electron-induced heterolytic cleavage InCl2Br → InClBr⁺ + Cl⁻ in the gas phase by CCSD(T)//ωB97X-D3(BJ) (remark: not checked against measurements) -> 0 K thermochemical limit for the reaction 8.10 eV
dissociative electron capture by gaseous ReOCl to give ReCl + O⁻ by CCSD(T)//ωB97X-D3(BJ) (remark: not checked against measurements; some of this molecule's thresholds have a large triples correction; a ground state's spin is unsure) -> 0 K thermochemical limit for the reaction 5.22 eV
the gas-phase dissociative electron attachment e⁻ + TeOCl → TeCl⁻ + O by B2GP-PLYP-D3(BJ)//ωB97X-D3(BJ) (remark: not checked against measurements) -> 0 K thermochemical limit for the reaction 1.28 eV
reaction Ge(NH2)4(g) + e⁻ → Ge(NH2)3(g) + NH2⁺(g) + 2e⁻ by r2SCAN-D4//ωB97X-D3(BJ) (remark: not checked against measurements) -> 0 K thermochemical limit for the reaction 14.54 eV
gas-phase ion-pair formation e⁻ + PhCOOH → C7H5O2⁺ (SMILES [O]C(=O)c1ccccc1) (rearranged) + H⁻ + e⁻, parent molecule: benzoic acid by CCSD(T)//ωB97X-D3(BJ) (remark: not checked against measurements) -> 0 K thermochemical limit for the reaction 11.37 eV
fragmentation of an isolated Mo(CO)2(N2) molecule into Mo(CO)2⁻ and N2 upon electron attachment by B2GP-PLYP-D3(BJ)//ωB97X-D3(BJ) (remark: not checked against measurements) -> 0 K thermochemical limit for the reaction 0.12 eV
gas-phase dissociative electron attachment e⁻ + n-C3F7OCH3 → n-C3F7 + OCH3⁻, parent molecule: heptafluoropropyl methyl ether by ωB97M-V//ωB97X-D3(BJ) (remark: not checked against measurements) -> 0 K thermochemical limit for the reaction 2.79 eV
gas-phase EI fragmentation ClO2F + e⁻ → [ClOF]⁺ + O + 2e⁻ by CCSD(T)//ωB97X-D3(BJ) (remark: not checked against measurements) -> 0 K thermochemical limit for the reaction 13.73 eV
gas-phase ion-pair formation e⁻ + SiH2(NMe2) → SiH(NMe2)⁺ + H⁻ + e⁻ by B2GP-PLYP-D3(BJ)//ωB97X-D3(BJ) (remark: not checked against measurements) -> 0 K thermochemical limit for the reaction 9.55 eV
the gas-phase dissociative electron attachment e⁻ + LiF → Li⁻ + F by CCSD(T)//ωB97X-D3(BJ) (remark: not checked against measurements) -> 0 K thermochemical limit for the reaction 5.29 eV
the gas-phase dissociative electron attachment e⁻ + BrF2 → BrF + F⁻ by CCSD(T)//ωB97X-D3(BJ) (remark: not checked against measurements) -> 0 K thermochemical limit for the reaction -2.19 eV
gas-phase dissociative ionization e⁻ + OiPr → Me2CO⁺ + H + 2 e⁻, parent molecule: isopropoxyl radical by B2GP-PLYP-D3(BJ)//ωB97X-D3(BJ) (remark: not checked against measurements) -> 0 K thermochemical limit for the reaction 10.00 eV
the gas-phase ion-pair formation e⁻ + SnClBr3 → SnClBr2⁺ + Br⁻ + e⁻ by CCSD(T)//ωB97X-D3(BJ) (remark: not checked against measurements) -> 0 K thermochemical limit for the reaction 8.08 eV
gas-phase dissociative electron attachment e⁻ + GeH(OMe)3 → Ge(OMe)3⁻ + H by PBE0-D3(BJ)//ωB97X-D3(BJ) (remark: not checked against measurements) -> 0 K thermochemical limit for the reaction 0.88 eV
gas-phase dissociative electron attachment e⁻ + Pd(allyl)(OH) → Pd(OH)⁻ + allyl by B2GP-PLYP-D3(BJ)//ωB97X-D3(BJ) (remark: not checked against measurements) -> 0 K thermochemical limit for the reaction 1.54 eV
gas-phase dissociative electron attachment e⁻ + WEtF5 → WEtF4 + F⁻ by PBE0-D3(BJ)//ωB97X-D3(BJ) (remark: not checked against measurements) -> 0 K thermochemical limit for the reaction 0.97 eV
gas-phase dissociative ionization e⁻ + SnCl3(NEtMe) → SnCl2(NEtMe) + Cl⁺ + 2 e⁻ by B2GP-PLYP-D3(BJ)//ωB97X-D3(BJ) (remark: not checked against measurements) -> 0 K thermochemical limit for the reaction 16.11 eV
reaction PH2(SH)(g) + e⁻ → PH2(g) + SH⁺(g) + 2e⁻ by r2SCAN-D4//ωB97X-D3(BJ) (remark: not checked against measurements) -> 0 K thermochemical limit for the reaction 13.07 eV
reaction NI3(g) + e⁻ → NI2⁻(g, weakly bound fragment complex) + I(g) by r2SCAN-D4//ωB97X-D3(BJ) (remark: not checked against measurements) -> 0 K thermochemical limit for the reaction -1.74 eV
ion-pair production in the gas phase (e + CF3OH → H⁺ + CF3O⁻ + e), parent molecule: trifluoromethanol by r2SCAN-D4//ωB97X-D3(BJ) (remark: not checked against measurements) -> 0 K thermochemical limit for the reaction 14.06 eV
gas-phase dissociative electron attachment e⁻ + GaMe2Et → GaMe2 + C2H5⁻ by ωB97M-V//ωB97X-D3(BJ) (remark: not checked against measurements) -> 0 K thermochemical limit for the reaction 3.25 eV
the gas-phase ion-pair formation e⁻ + WCp(CO)(NO) → W(CO)(NO)⁺ + Cp⁻ + e⁻ by ωB97M-V//ωB97X-D3(BJ) (remark: not checked against measurements; the double hybrid and the other functionals disagree; a ground state's spin is unsure; spin-contaminated) -> 0 K thermochemical limit for the reaction 10.59 eV
appearance of Cl⁺ from gaseous TiHCl2 under electron impact (co-products: TiHCl + 2 e⁻) by B2GP-PLYP-D3(BJ)//ωB97X-D3(BJ) (remark: not checked against measurements) -> 0 K thermochemical limit for the reaction 17.54 eV
gas-phase dissociative ionization e⁻ + CF3C≡CH → CF3CC⁺ (rearranged) + H + 2 e⁻, parent molecule: 3,3,3-trifluoropropyne by ωB97M-V//ωB97X-D3(BJ) -> 0 K thermochemical limit for the reaction 15.66 eV
gas-phase ion-pair formation e⁻ + WCpH2 → WH2⁺ (rearranged) + Cp⁻ + e⁻ by B2GP-PLYP-D3(BJ)//ωB97X-D3(BJ) (remark: not checked against measurements; a ground state's spin is unsure) -> 0 K thermochemical limit for the reaction 10.90 eV
the gas-phase dissociative electron attachment e⁻ + SiHCl2 → SiCl2⁻ + H by CCSD(T)//ωB97X-D3(BJ) (remark: not checked against measurements) -> 0 K thermochemical limit for the reaction 0.82 eV
gas-phase dissociative ionization e⁻ + BH3(SMe2) → BH3 + Me2S⁺ + 2 e⁻ by B2GP-PLYP-D3(BJ)//ωB97X-D3(BJ) (remark: not checked against measurements) -> 0 K thermochemical limit for the reaction 9.52 eV
gas-phase dissociative ionization e⁻ + Mo(O)Me → MoO⁺ + CH3 + 2 e⁻ by r2SCAN-D4//ωB97X-D3(BJ) (remark: not checked against measurements; a ground state's spin is unsure) -> 0 K thermochemical limit for the reaction 10.37 eV
gas-phase ion-pair formation e⁻ + GeCl3(NEt2) → GeCl2(NEt2)⁺ + Cl⁻ + e⁻ by ωB97M-V//ωB97X-D3(BJ) (remark: not checked against measurements) -> 0 K thermochemical limit for the reaction 7.41 eV
the gas-phase dissociative ionization e⁻ + tBuNHNH2 → NHtBu + NH2⁺ + 2 e⁻, parent molecule: tert-butylhydrazine by PBE0-D3(BJ)//ωB97X-D3(BJ) -> 0 K thermochemical limit for the reaction 13.72 eV
gas-phase dipolar dissociation e⁻ + CN → N⁺ + C⁻ + e⁻, parent molecule: cyano radical by B2GP-PLYP-D3(BJ)//ωB97X-D3(BJ) (remark: not checked against measurements) -> 0 K thermochemical limit for the reaction 20.78 eV
appearance of H⁺ from gaseous SnH2(NH3) under electron impact (co-products: SnH(NH3) + 2 e⁻) by r2SCAN-D4//ωB97X-D3(BJ) (remark: not checked against measurements) -> 0 K thermochemical limit for the reaction 16.30 eV